Crystal; Symmetry; System; Method; Remark; Result
SnO2 (P42/mnm) with W on 6.25% of the Sn sites (1.7×10²¹ cm⁻³); -; periodic array of neutral dopants, at the undoped r2SCAN lattice, no spin-orbit coupling; r2SCAN meta-GGA; "not checked against measurements; dopant states pin the Fermi level, so the carrier count is an estimate"; "total magnetic moment per dopant 1.5 Bohr magnetons; magnetisation projected onto the W atom 1.13 Bohr magnetons; magnetic moment on the nearest neighbors of W -0.02 Bohr magnetons"
monoclinic HfO2; P21/c; C on O's site next to Si on Hf's site, charge +3, spin 1/2, on the O site with 3 Hf at a mean 2.08 Å, about C1 symmetry, nucleus: Si with 4 O at 1.71 to 1.83 Å and 1 C at 1.84 Å, part of the defect, 1.84 Å from the atom with the most spin; DD-PBE0 on HSE06 geometries; -; net unpaired spin inside the atomic Voronoi polyhedron 0.025 electrons
a-Al₂O₃ (7.2 OH/nm²); -; reaction O-H* + RuO4 → O-RuO3(OH)*, 1.11 nm² supercell, gas pressure 10 Pa; transition-state theory on rev-vdW-DF2//r²SCAN+rVV10; "this method missed its lab check on sticking probabilities; includes a surface proton's move; one patch of a glass that a learned potential made; other bonds change too; the product can fall back, so it assumes a further step that takes 1 s; the slab has a lower form; with estimated vibrations"; "log10 of net reaction events per site per second at 150 °C, disregarding competing reactions -16.2; log10 of net reaction events per site per second at 250 °C, disregarding competing reactions -15.7; log10 of net reaction events per site per second at 350 °C, disregarding competing reactions -15.4; log10 of net reaction events per site per second at 450 °C, disregarding competing reactions -15.1"
gas-phase reaction Al(C2H5)2(dmap) → Al(C2H5)(dmap) + C2H5; -; dmap: 1-dimethylamino-2-propoxide; optB88-vdW//PBE0-D3(BJ); not checked against measurements; reaction enthalpy at 298 K 314.9 kJ mol⁻¹
wz-Al₀.₆₇Sc₀.₃₃N with O impurities on 12.5% of anion lattice sites, compensated by vacancies on 4.17% of cation lattice sites; -; unstressed, disorder represented by a single Al₃₀Sc₁₆N₄₂O₆ quasirandom cell; GGA-PBEsol; the same calculation in r2SCAN+rVV10 missed its lab check; kt2 (electromechanical coupling) 24.5 %
gas-phase dissociative electron attachment e⁻ + ZnMe(SiCl3) → ZnMe + SiCl3⁻; -; -; ωB97M-V//ωB97X-D3(BJ); not checked against measurements; thermodynamic energy threshold E_thr at 0 K 0.13 eV
the reaction Ir(CO)4* → Ir(CO)3* + CO* on Ir(111); -; -; RPBE//rev-vdW-DF2; a ligand is bound by another atom than usual; activation energy from the adsorbed reactant 0.01 eV
gas-phase reaction CoCp(C4H6) → CoCp + butadiene; -; C4H6: butadiene; a collision-limit estimate on CCSD(T)//PBE0-D3(BJ); "not checked against measurements; a large T1 diagnostic; the program warned about an electronic state"; "upper-bound log10 k(p→∞) at 200 °C, with k in s⁻¹ -15.4; upper-bound log10 k(p→∞) at 300 °C, with k in s⁻¹ -9.2; upper-bound log10 k(p→∞) at 400 °C, with k in s⁻¹ -4.9"
gaseous SiHClI2; -; name: chlorodiiodosilane; binary-encounter-Bethe (BEB) theory on Hartree-Fock orbitals with an ωB97M-V threshold; not checked against measurements; "maximum total electron-impact ionization cross section 16.1 Å²; peak position of the electron-impact ionization cross section 59 eV"
L12 PdCu3; Pm-3m; -; PBEsol + Boltzmann transport with electron-phonon scattering; the same calculation in r2SCAN missed its lab check; "electron-phonon resistivity ρe-ph at T = 295 K 2.64 μΩ cm; carrier mean free path of the electrons at 295 K, as the ρλ product over the electron-phonon resistivity 30.5 nm"
Si; -; substitutional C dopant adjacent to a H interstitial defect, charge 0, spin 1/2, about C3v symmetry, nucleus: Si with 4 Si at 2.35 to 2.36 Å, 5.68 Å from the atom with the most spin, mean of 3 alike; HSE06 hybrid DFT; the isotropic part lacks core polarization; "²⁹Si Fermi contact term -24.3 MHz; A_dip(²⁹Si) (A∥ = A_iso + 2A_dip) -2.31 MHz"
the reaction cyclo[CCHCH(O)CH2CH2CH]* → cyclo[CCCH2CH2CH(O)CH]* + H* on Ru(0001); -; -; optB88-vdW//rev-vdW-DF2; not checked against measurements; energy of reaction with all species adsorbed separately -0.05 eV
the gas-phase dissociative electron attachment e⁻ + SiH3(OiPr) → SiH3⁻ + OiPr; -; -; CCSD(T)//ωB97X-D3(BJ); not checked against measurements; thermodynamic energy threshold E_thr at 0 K 3.43 eV
amorphous InGaZnO4; -; "Zn atom (neighbours O at 1.96, 1.97, 1.97 and 2.38 Å; nearest metal In at 3.04 Å; 2.77 Å from the defect) at an O vacancy (charge +2; the missing O was bonded to 1 Ga and 2 Zn; nearest metals Zn at 2.2 Å, Ga at 2.5 Å, Zn at 2.8 Å, Ga at 3.1 Å and Ga at 3.5 Å)"; HSE06 ΔSCF on r²SCAN geometries; "not checked against measurements; a learned potential made the glass; without the cell's charged background, about 0.2 eV higher per unit of positive charge"; EB(Zn 2p) − ⟨EB(Zn 2p, defect-free film)⟩ 0.61 eV
beta-Ga₂O₃; C2/m; N substituting for O, threefold-coordinated O site with two tetrahedral Ga neighbors, +1 charge state, N displaced off-site, free-carrier scattering neglected, defect concentration 1×10²⁰ cm⁻³; PBEsol (partly with r²SCAN force constants) + T-matrix and Boltzmann transport; "the same calculation in r2SCAN missed its lab check on dopants that give free carriers; the defect's scattering is probably a little low; the longest shear waves are probably too slow"; average phonon-defect scattering rate at 1 THz 0.21 ns⁻¹
Al interstitial in a-HfSiO₄; -; charge state +1, EF at midgap, averaged over the lowest-energy site of each cell; r2SCAN meta-GGA; "not checked against measurements; a learned potential made the glass"; "solution energy relative to bulk Al -0.67 eV; dissolution energy with respect to a free Al atom -4.25 eV"